* alpha-titanium, silver at a substitutional site (AgTi): r²SCAN (remark: the same calculation in PBEsol missed its lab check) minimum principal component of the elastic dipole tensor (positive = expansive) -1.2 eV, P2, elastic dipole tensor eigenvalue with P1 ≤ P2 ≤ P3 (positive for expansion) -1.2 eV, highest principal component of the elastic dipole tensor, P_max (positive for expansion of the host) 0.6 eV
* a shorted capacitor of polar (Pca21) Hf0.5Zr0.5O2 (111) between Ru(0001) electrodes, 6 cation planes thick, ordered alloy, at +1% biaxial strain, hcp Ru strained to fit the film, abrupt single-domain model, polarization counted from cubic fluorite: r2SCAN+rVV10 (remark: the same calculation in HSE06 missed its lab check) n-type Schottky barrier with polarisation pointing away from the interface 1.83 eV, electron barrier height for polarization directed toward the interface 2.02 eV, hole barrier Φh at the interface with negative bound polarization charge 2.72 eV, EF − EV at the interface that the polarisation points towards 2.52 eV
* reaction Ru(EtCp)(dmpd)* → Ru(EtCp)* + dmpd* on Ru(0001) precovered with 0.6 (EtCp) per nm², 1.59 nm² cell, dmpd: 2,4-dimethylpentadienyl: harmonic transition-state theory on RPBE//rev-vdW-DF2 (remark: any barrier to entering the layer is left out; only an estimate, as no saddle converged; may be too fast, as any rise to the separated fragments isn't counted) common logarithm of the reaction probability per surface collision from the gas phase at 300 °C, layer blocking not included -19.1
* gas-phase reaction Al(EtCp)I2 → AlHI2 + cyclo[C(CHCH3)CHCHCHCH]: CCSD(T)//PBE0-D3(BJ) (remark: not checked against measurements) molar reaction enthalpy at 298 K 184.6 kJ/mol
* OH-terminated amorphous SiO2 (4.1 OH nm⁻²), band of the umbrella of CH3 bonded to N (mixed with the antisymmetric deformation of CH3 bonded to N; 4 modes per cell) at the reacting site before the step O-H* + O-Hf(NEtMe)3* → (O)2Hf(NEtMe)2* + HNEtMe (earlier: Hf(NEtMe)4 binds at O-H and loses NEtMe as HNEtMe), 1.5 nm² surface cell: r2SCAN+rVV10 (remark: such values missed their lab check in r2SCAN+rVV10; one small patch, and a learned potential made the glass) minimum harmonic wavenumber among the band's modes 1440 cm-1, ω_harm (highest mode of the band) 1451 cm-1
* amorphous Al2O3 with 7.2 OH per nm², reaction [C2H3O2]* + MoCp2H2 → H* + [C2H3O2]MoH(C5H5)2* (MoCp2H2 = bis(cyclopentadienyl)dihydridomolybdenum) at a full inhibitor layer of acetic acid (bound by AcOH + OH* → C2H3O2* + H2O; 5.4 per nm²), less one molecule per cell,, 1.11 nm² cell: ωB97M-V//r2SCAN+rVV10 (remark: not checked against measurements; one patch of a glass that a learned potential made; the reference layer relaxed to a lower form; the slab has a lower form) final-state energy with products adsorbed, relative to reactants at infinite separation 1.06 eV
* a single Cu adatom at an A step (with a square microfacet) of fcc Co(111): RPBE (remark: the same calculation in r2SCAN+rVV10 missed its lab check on metal adatoms) adsorption energy at the step foot, relative to the free atom (negative = bound) -3.077 eV
* β-Si3N4 in P63/m, P on Si's site next to a vacancy of N, charge -1, spin 1/2, on the N site with 3 Si at a mean 1.74 Å, about C1 symmetry, nucleus: Si with 3 N at 1.80 to 1.81 Å, 2.69 Å from the atom with the most spin: HSE06 (remark: this charge is never the stable one; the isotropic part lacks core polarization) ²⁹Si Fermi contact term -425 MHz, b(²⁹Si) (A∥ = a + 2b) -20.7 MHz
* W(100) without adsorbates, one impact of a neutral 8 eV He atom, incident at 90° to the surface plane, undeflected path 1.41 Å from one W and 1.74 Å from a second, both in the topmost layer, target temperature 0 K, depth increasing inward from the highest host atom: r2SCAN molecular dynamics (remark: the total energy wasn't well conserved; one trajectory, not a mean) projectile KE after 0.7 fs 7.95 eV, projectile KE after 4 fs 8.01 eV, projectile KE after 7.3 fs 7.66 eV, projectile KE after 10.8 fs 6.76 eV, projectile KE after 14.6 fs 4.37 eV, projectile KE after 19.7 fs 2.66 eV
* electron-impact fragmentation of TaO(OH)2 gas into the cation Ta(OH)2⁺ and the atomic anion O⁻: ωB97M-V//ωB97X-D3(BJ) (remark: not checked against measurements; a ground state's spin is unsure) thermodynamic energy threshold E_thr at 0 K 13.26 eV
* dissociative attachment of a free electron to MoCl2Br2 (gas phase, products MoCl2Br⁻ and Br): B2GP-PLYP-D3(BJ)//ωB97X-D3(BJ) (remark: not checked against measurements) thermodynamic energy threshold E_thr at 0 K 0.53 eV
* thin melt-and-quench Al2O3 overlayer on the (110) surface of CsCl-type IrAl, layer areal density 49 atoms/nm², average of 2 samples, 101 Å² in-plane cell: r2SCAN + Boltzmann transport (remark: this method missed its lab check on pure metals; a learned potential made the layer; a wider cell would probably scatter more) diffuse scattering fraction 1 - p (0 for specular scattering) 0.404, resistivity size-effect coefficient per surface, Δρ × t, thick-film limit, average over current directions 17.56 μΩ cm nm, thickness-normalised excess resistivity Δρ·d for one surface of a thick film, current in the [001] direction 11.73 μΩ cm nm, thickness-normalised excess resistivity Δρ·d for one surface of a thick film, current in the [1-10] direction 23.20 μΩ cm nm
* hydrogenated amorphous silicon carbonitride (SiCN:H) with 39% H (modelled as Si36N22C28H54), reaction Si-N + HCl → Si-Cl + H-N of one molecule with one Si-N bond, at one 1.77 Å bond picked as typical, with the attacked Si bonded to 3 N and 1 C, and the leaving N to 3 Si at angles of 118° and 122° to the bond: r2SCAN+rVV10 (remark: the glass is a bond-switching model; the highest of 2 saddles; rough, as the saddle's unstable mode wasn't resolved) zero-point energy correction to the transition-state energy relative to the free gas and the empty glass 0.13 eV
* hydrogen interstitial (H_i) in a-In-Ga-Zn-O with In:Ga:Zn = 2:1:3, 26 sampled electron trap sites, EF at the CBM: HSE06 (relaxed in HSE06) (remark: a learned potential made the glass) fraction of sites with stable charge state +1 100 %
* gaseous ZnBrI, name: bromoiodozinc: binary-encounter-Bethe (BEB) theory on Hartree-Fock orbitals with an ωB97M-V threshold (remark: not checked against measurements) maximum total ionisation cross section by electron impact 11.7 Å², electron energy at the peak of the ionisation cross section 60 eV
* diamond cubic silicon, carbon–platinum defect pair (CSi–PtSi), charge 0, C3v symmetry, local vibrational mode: the 2nd highest of 2: r²SCAN (remark: less sure, as it changed much in a smaller cell) harmonic frequency 538 cm-1
* amorphous Ga-Zn oxide (Ga:Zn = 5:1), Ga atom (bonded to 4 O; 3.68 Å from the defect) at interstitial H (charge -1; as H on metal; nearest metals Ga at 1.5 Å, Ga at 2.0 Å, Ga at 3.2 Å, Zn at 3.3 Å and Ga at 3.6 Å): r²SCAN (remark: such values missed their lab check; a learned potential made the glass; usually not the lowest form at this charge; includes a lasting rearrangement of the glass) ⁷¹Ga quadrupolar coupling constant C_Q 22.2 MHz, asymmetry parameter of the nuclear quadrupole interaction 0.72
* asymmetric CSL boundary of fcc Cu with an H interstitial, Σ75, 52.2°, (3 -4 0)/(2 -11 10), site at rank 78 of 151 in descending stability according to a machine-learned interatomic potential, solute atoms per area 1.04 nm⁻²: r²SCAN d_min(H-Cu) 1.71 Å, q_Bader(H solute) -0.27 e, Voronoi atomic volume at the hydrogen solute 7.4 Å³
* gaseous CF⁻, triplet, anion of: carbon monofluoride: ωB97X-D3(BJ) carbon–fluorine distance 1.430 Å
* AbA-CaC-stacked bilayer of Janus H-WSTe (S-W-Te, bottom to top) on WSe2, site letters run upward, cations lowercase and anions uppercase, layers constrained to equal in-plane lattice constants: optB86b-vdW (remark: not checked against measurements) energy of the valence band top measured from the vacuum level above -3.772 eV, CBM vs. vacuum (top surface) -3.214 eV
* aqueous cleavage of the Si-O bond of Si(OSi(OH)3)F2-OSi(OH)3 (a cluster model of SiO2) by H3PO4, microsolvated by 3 extra waters, 1 mol/L etchant, associative route: PBE0-D3(BJ)/SMD//B3LYP-D4 (remark: this method missed its lab check; in ωB97M-V/SMD it lies below a neighboring minimum, so is no barrier from that side) ΔG_TS1 relative to the sum of the isolated reactants (Si–O bond making, T = 25 °C) 17.9 kJ/mol
* [Zn(C3H2O4)2(H2O)]²⁻ in aqueous solution, trigonal bipyramidal, singlet, ligand bound by 4 carboxyl O; ligand, in any protonation state: malonate: ωB97M-V/SMD//B3LYP-D4 with no outer waters IAO net charge q(Zn) 1.56 e, mean intrinsic atomic orbital charge per malonate ligand -1.81 e, total IAO partial charge of the H₂O ligand 0.06 e, most positive IAO partial charge among the hydrogen atoms 0.434 e
* amorphous oxide with a metal composition of In:Ga:Zn = 5:1:6, Zn atom (bonded to 4 O; 3.85 Å from the defect) at an O vacancy (charge 0; the missing O was bonded to 2 In and 2 Zn; nearest metals In at 1.6 Å, Zn at 1.8 Å, Zn at 2.1 Å, In at 2.3 Å and Ga at 3.7 Å): r²SCAN (remark: such values missed their lab check; a learned potential made the glass; the sign means little, as η is near 1) electric quadrupole interaction constant C_Q(⁶⁷Zn) -19.6 MHz, asymmetry parameter of the nuclear quadrupole interaction 0.95
* bare NiAl (110) substrate, C atom (in C2H6Ga; bonded to 3 H and Ga; one of 2 alike) of reacted GaMe3 (split into C2H6Ga (on Ni) and CH3 (on Al and Ni)), areal coverage of 1.08 per square nanometer: RPBE ΔSCF on r2SCAN+rVV10 geometries (remark: not checked against measurements; other products may be lower) chemical shift ΔEb of the C 1s core level, vacuum-referenced by adding the adsorbate-free surface's work function, relative to C bound to 3 H and Ga in an isolated Ga(CH3)3 molecule -1.59 eV
* amorphous WO3 with 4.1 OH per nm² (a model of tungsten's native oxide), reaction O-H* + MoO2Cl2 → O-MoO2Cl* + HCl at a full inhibitor layer of (dimethylamino)trimethylsilane (bound by SiMe3(NMe2) + H* → SiC3H9* + C2H7N; 2.7 per nm²), less one molecule per cell,, 1.46 nm² cell, gas at 10 Pa: transition-state theory on optB88-vdW//r2SCAN+rVV10 (remark: not checked against measurements; one patch of a glass that a learned potential made; with estimated vibrations) log10 of the site-normalised net rate (s⁻¹) at 250 °C, parallel reactions not considered -6.4, log10 of the site-normalised net rate (s⁻¹) at 400 °C, parallel reactions not considered -5.2, log10 of the site-normalised net rate (s⁻¹) at 550 °C, parallel reactions not considered -4.4
* hydrogen-passivated (2×1) reconstruction of the silicon (001) surface, outside the reaction site, reaction SiH2Cl2(g) → SiH2Cl* + Cl* (dissociative adsorption; SiH2Cl goes to the Ge atom and Cl to the Si atom) at the two atoms of one dimer (bare Si and bare Ge), 2.36 nm² supercell: transition-state theory on HSE06-D3(BJ)//r2SCAN+rVV10 (remark: r2SCAN+rVV10 missed its lab check on barriers) log10 of the reaction rate per free site in s⁻¹ from the gas at 1 Torr and 400 °C 3.7, log10 of the reaction rate per free site in s⁻¹ from the gas at 1 Torr and 600 °C 3.2, log10 of the reaction rate per free site in s⁻¹ from the gas at 1 Torr and 800 °C 2.9, log10 of the reaction rate per free site in s⁻¹ from the gas at 1 Torr and 1000 °C 2.7, log10 k (s⁻¹) for barrier crossing from the adsorbed state, 400 °C 10.9, log10 k (s⁻¹) for barrier crossing from the adsorbed state, 600 °C 11.1
* fluorinated monoclinic HfO2(-111), with 18.3 F per nm², ligand transfer F* + NbCl5 → Cl* + NbFCl4, which hands Cl to a top Hf atom (originally bonded to 5 F and 3 O), 1.31 nm² cell: r2SCAN+rVV10 (remark: the product has a lower form; the starting site has a lower form; the surface is metastable, as it has a lower form) zero-point energy correction to the reaction energy, from separated reactants to separated products -0.01 eV
* Co_Mo point defect in suspended monolayer 2H-MoSe2: HSE06 (remark: a charge is only barely stable) favored charge state with the Fermi energy at the gap centre 0.00 e, most positive thermodynamically stable charge 1 e, most negative thermodynamically stable charge -2 e
* clean (100) surface of TiN, isopropoxodimethylaluminium adsorbed, surface cell area 1.16 nm²: r2SCAN+rVV10 change in the surface-normal dipole moment per cell on adsorption, positive if its positive end is on the vacuum side 0.03 e Å, ΔWF upon adsorption -0.08 eV, ZPE correction to the adsorption energy 0.05 eV, harmonic ΔS of adsorption at 250 °C and 1 bar -236 J/(mol K)
* amorphous In-Ga-Zn oxide (In:Ga:Zn = 1:3:6), Zn atom (bonded to 4 O at 1.92 to 2.04 Å), defect-free, quenched sample 1: HSE06 on r2SCAN geometries (remark: such values missed their lab check; a learned potential made the glass) electric quadrupole interaction constant C_Q(⁶⁷Zn) 22.4 MHz
* proton bonded to O at the 180° domain wall on (010) in polar orthorhombic (Pca2₁) Hf0.5Zr0.5O2, tetragonal distortion pattern retained, polar layers in registry, alternating cation planes along [001], q = +1, defect at fractional coordinates (0.25, 0.75, 0.25) of the nonpolar parent, 3-coordinate O site, 53 Å² of wall per defect: PBEsol on r2SCAN+rVV10 geometries (remark: not checked against measurements; the proton changes its anion as the wall passes; a lower form on the path isn't counted; uncorrected for its images' field, which can attract the wall) defect binding energy at the domain wall, where positive values favor binding -0.003 eV
* substitutional Ga at a site 2.4 Å below the Al(111) surface: RPBE on rescaled rev-vdW-DF2 geometries (remark: the same calculation in rev-vdW-DF2 missed its lab check on pure metals) formation energy of substitutional Ga at the Al site relative to GaH3(g) − 3/2 H2(g) and Al(s) -1.07 eV, energy of segregation from the corresponding site 4.7 Å deep to this site (negative if favorable) -0.02 eV